crystal & symmetry & case & method & remark & result & observed \\
\hline
VF$_5$ & P4/n & at 6 GPa & HSE06+D3 & - & lattice constant a 5.709 Å; ρ 3.578 g/cc; longest F bond length in the first coordination shell 1.722 Å & - \\
chalcopyrite AgInS$_2$ & I$\bar{4}$2d & -3% biaxial strain in the (001) plane & r2SCAN meta-GGA & - & lattice constant a 5.715 Å; length of lattice vector c 11.84 Å; ρ 4.925 g/cc; avg. NN distance r$_{NN}$ 2.490 Å; shortest bond length from S to its first coordination sphere 2.475 Å; longest S bond length in the first coordination shell 2.535 Å & unstrained AgInS2 (chalcopyrite, I-42d): density 5 g/cm³ (X-ray); unstrained AgInS2 (chalcopyrite, L.T., I-42d): a = 5.828, c = 11.19 Å (298 K) \\
Pt2B & P63/mmc & +2.25% biaxial strain in the (0001) plane & r2SCAN meta-GGA & - & lattice constant a 2.992 Å; length of lattice vector c 10.14 Å; ρ 16.93 g/cc; avg. NN distance r$_{NN}$ 2.198 Å; shortest bond length from B to its first coordination sphere 2.198 Å; longest B bond length in the first coordination shell 2.198 Å & - \\
TiSn$_2$S$_2$Se$_4$ & C2/m & - & r2SCAN+D3(BJ) & - & lattice constant a 13.66 Å; unit cell dimension b 3.678 Å; length of lattice vector c 8.939 Å; ρ 5.108 g/cc; avg. NN distance r$_{NN}$ 2.579 Å; conventional-cell β 105.7 degrees & - \\
Nb$_2$N & R$\bar{3}$m & at 8 GPa & r2SCAN meta-GGA & - & lattice constant a 3.009 Å; length of lattice vector c 15.12 Å; ρ 8.393 g/cc; avg. NN distance r$_{NN}$ 2.164 Å; mean distance d$_{avg}$ of the 3 nearest atoms from the Nb site 2.164 Å & Nb2N (phase not stated) at ambient pressure: density 8.33 g/cm³ (300 K, 32.4 at.% N) \\
Zn$_3$Cd$_2$In$_2$S$_8$ & F222 & -2.4% biaxial strain in the (001) plane & HSE06 hybrid DFT & - & lattice constant a 10.76 Å; unit cell dimension b 10.92 Å; length of lattice vector c 11.71 Å; ρ 4.377 g/cc; avg. NN distance r$_{NN}$ 2.365 Å; shortest bond length from Zn to its first coordination sphere 2.299 Å & - \\
Ti5Cd & P2/m & - & r2SCAN meta-GGA & - & lattice constant a 4.189 Å; unit cell dimension b 4.143 Å; length of lattice vector c 6.456 Å; ρ 5.512 g/cc; avg. NN distance r$_{NN}$ 2.861 Å; mean Cd–neighbor distance (12 nearest neighbors) 2.950 Å & - \\
W$_2$OF$_8$ & C2/m & +2.4% biaxial strain in the (001) plane & r2SCAN+rVV10 & doubtful: two programs disagree under rVV10 & lattice constant a 6.020 Å & - \\
CdZn$_4$SSe$_4$ & R3m & - & r2SCAN meta-GGA & - & lattice constant a 4.020 Å; length of lattice vector c 49.73 Å; ρ 5.166 g/cc; avg. NN distance r$_{NN}$ 2.436 Å & - \\
Pb$_5$SnTe$_6$ & C2/m & +1.5% biaxial strain in the (100) plane & HSE06 hybrid DFT & - & lattice constant a 7.860 Å; unit cell dimension b 13.97 Å; length of lattice vector c 8.071 Å; ρ 7.657 g/cc; avg. NN distance r$_{NN}$ 3.237 Å; shortest bond length from Te to its first coordination sphere 3.217 Å & - \\
K$_3$ClBr$_2$ & P$\bar{3}$m1 & at 0.5 GPa & r2SCAN meta-GGA & - & lattice constant a 4.555 Å; length of lattice vector c 11.16 Å; ρ 2.587 g/cc; avg. NN distance r$_{NN}$ 3.205 Å & - \\
YCuSe$_2$ & R$\bar{3}$m & - & HSE06 hybrid DFT & - & lattice constant a 4.246 Å; length of lattice vector c 22.50 Å; ρ 4.401 g/cc; avg. NN distance r$_{NN}$ 2.414 Å & YCuSe2 (trigonal, P-3): density 5.57 g/cm³ (X-ray) \\